Calculations on trigonal Fe2Ni7 (No. 162) with r2SCAN+DMFT at 600 K with a fixed double counting yield a relative change in ρ at one-tenth of the assumed scattering rate of 22 %, a thermoelectric power factor S²σ of the paramagnetic phase at 600 K from DMFT of 6.8 μW/(cm K²) and a κ_el (DMFT, PM phase, T = 600 K) of 26.4 W/m·K.

Calculations on orthorhombic Cu2SiS3 (No. 36) with phonons at Γ and the response to a field (r2SCAN+rVV10) yield a low-frequency dielectric constant used as input to AMSET of 9.5 and an effective polar optical phonon energy of 51 meV.

With r²SCAN, we obtain for hexagonal LiPd (No. 187) a phonon contribution to the resistivity at room temperature along the best-conducting axis of 2.23 μΩ·cm.

With r²SCAN, we obtain for monoclinic Tl2Mn3Te6 (No. 12) a magnetic moment per atom of 1.02 μB/atom.

With AMSET without the carriers' screening of phonons (r2SCAN's bands fitted to HSE06's, with spin-orbit coupling), we obtain for Ba2In2O5 (Ima2) an AMSET-calculated hole mobility μ_h at 900 K of 3 cm² V⁻¹ s⁻¹, a p-type PF_max (AMSET, 900 K) of 2.2 μW/(cm K²), a S (AMSET, p = 10¹⁹ cm⁻³, T = 900 K) of 403 uV/K, a peak p-type ZT at 900 K with an assumed lattice thermal conductivity of 0.18, a second-best-axis μ_p at 900 K computed with AMSET of 4 cm² V⁻¹ s⁻¹ and a polar optical phonon scattering rate of holes in the pure crystal at 900 K of 713.0 per ps.

Calculations on tetragonal BaCdAsH (No. 129) with r2SCAN+rVV10 yield a cell volume per atom of 22.8 Å3/atom.

Calculations on orthorhombic Al2CS (No. 33) with r2SCAN+rVV10 yield a cell volume per atom of 15.2 Å3/atom.

With DD-RSH-CAM, we obtain for zincblende magnesium monosulfide a calculated smallest vertical gap relative to the band gap E_g, both from DD-RSH-CAM of 0.00 eV.

With r2SCAN+rVV10, we obtain for monoclinic Sb2TeSe2 (No. 12) a κ_L along the highest-κ direction at room temperature (r2SCAN, BTE) of 1.48 W/m·K.

With AMSET without the carriers' screening of phonons (r2SCAN's bands fitted to HSE06's, with spin-orbit coupling), we obtain for monoclinic BaCuCl3 (No. 14) a relative contribution of polar optical phonons to electron scattering in the pure crystal at 900 K of 99 %, a ratio of the maximum n-type power factor along the best axis to the worst-axis power factor at the same carrier concentration (AMSET, 900 K) of 1.8, a peak n-type thermoelectric power factor S²σ at 900 K along the most favorable axis, from AMSET of 0.6 μW/(cm K²), a σ (AMSET, n_e = 10¹⁹ cm⁻³, T = 900 K) of 2 S/cm and an AMSET carrier mobility at an n-type doping level of 10¹⁹ cm⁻³ and T = 900 K of 1 cm² V⁻¹ s⁻¹.

With r²SCAN, we obtain for cubic Y12Ni6Cd (No. 204) a formation energy of -0.29 eV/atom.

Calculations on rhombohedral CsMgH3 (No. 166) with DD-r2SCANH with spin-orbit coupling yield a calculated bandgap of 5.08 eV.

With r²SCAN, we obtain for spinel cadmium aluminum sulfide a volumetric mass density of 3.59 g/cc, an E_compound − E_competing phases of 23 meV atom⁻¹ and a cohesive energy of the solid of 4.00 eV/atom. As measured, it has a density of 3.65 g/cm³ (spinel, high-pressure phase, made at 4.5 GPa and 400 C, X-ray density).

With strained cells' stresses (r2SCAN), we obtain for monoclinic Ga2AlTe3 (No. 12) (temperature: 600, bands: hse06, carriers: holes, doping: 19) a P-wave modulus (AMSET input) of 28 GPa.

With r²SCAN, we obtain for CaAg2Ge2 (I4/mmm) a formation energy of -0.32 eV/atom.

Calculations on the (10-12) surface of Sn3Te2Se (P-3m1) with r²SCAN yield an ionization potential (IP) of 4.18 eV.

With r2SCAN+rVV10, we obtain for tetragonal TlAsO4 (thallic arsenate) (No. 88) a magnetic moment per atom of 0.00 μB/atom.

With r2SCAN+rVV10, we obtain for the (101) surface of ZnSnSb2 (I-42d) (remark: may be polar) a surface energy γ of 0.72 J/m2.

With r²SCAN, we obtain for cubic CaGeF6 (No. 225) a magnetic moment per atom of 0.00 μB/atom.

Calculations on cubic Sc4Os7Ge6 (No. 229) with r²SCAN yield a cell volume per atom of 15.8 Å3/atom.

Calculations on CuBe2AlTe4 (I-42m) with phonons at Γ and the response to a field (r2SCAN+rVV10) yield a low-frequency dielectric constant used as input to AMSET of 9.2 and an effective polar optical phonon energy of 47 meV.

With r2SCAN+rVV10, we obtain for the (001) surface of tetragonal Bi2O2Te (bismuth oxytelluride) (No. 139) (remark: may be polar) a surface energy γ of 1.17 J/m2.

With r2SCAN+rVV10, we obtain for ZnTe (zinc telluride) (temperature: 300) a κ_L along the highest-κ direction at room temperature (r2SCAN, BTE) of 20.56 W/m·K, a κ_L (avg., isotopically pure, 300 K, r2SCAN-BTE) of 21.50 W/m·K, a four-phonon contribution to the total scattering rate of heat-carrying phonons at room temperature (dispersion-corrected r2SCAN) of 26.8 %, a phonon MFP at 50% of cumulative κ_L at room temperature from the Boltzmann transport equation with r2SCAN of 457.7 nm, a lattice contribution to the thermal conductivity along a at room temperature (Boltzmann transport, r2SCAN functional) of 20.56 W/m·K and a lattice contribution to the thermal conductivity along b at room temperature (Boltzmann transport, r2SCAN meta-GGA) of 20.56 W/m·K. As measured, ZnTe (F-43m) has a thermal conductivity of 18 W/(m K) (cubic, 300 K).

Calculations on orthorhombic Ca3MnN3 (No. 63) with r²SCAN yield an elastic shear modulus of 56 GPa and a tensile modulus of 141 GPa.

With r²SCAN, we obtain for orthorhombic Nb8Fe (100) (No. 69) (no spin) a surface energy γ of 2.30 J/m2.

Calculations on cubic Mg2Ir6B (No. 225) with LDA yield a μ_s (repulsion due to spin fluctuations) of 0.11.

With r²SCAN, we obtain for orthorhombic BiTiNbO6 (No. 33) a calculated bandgap of 2.76 eV.

Calculations on hexagonal BaSi4O9 (No. 188) with r²SCAN yield a maximum electromechanical coupling coefficient k_t² of 0.0 %, a maximum longitudinal piezoelectric strain coefficient of 0.0 pC/N, a maximum longitudinal piezoelectric stress coefficient of 0.00 C/m², a maximum e31,f of 0.01 C/m², a maximum longitudinal piezoelectric voltage coefficient of 0.4 mV m/N and a highest thin-film figure of merit for energy harvesting (e31,f²/ε) of 0.0 GPa.

With r²SCAN, we obtain for orthorhombic BaY2ZnO5 (No. 62) a formation energy of -3.16 eV/atom.

With r²SCAN, we obtain for triclinic CdIn3AsTe4 (No. 1) a high-frequency dielectric constant of 9.26.

Calculations on tetragonal SiSe2 (silicon(IV) selenide) (No. 137) with r2SCAN+rVV10 yield a calculated bandgap of 1.32 eV. When SiSe2 (phase not stated) is measured, the band gap is 2.4 eV.

With r²SCAN, we obtain for Sc5Se5S2 (C2/m) an elastic shear modulus of 42 GPa and a tensile modulus of 106 GPa.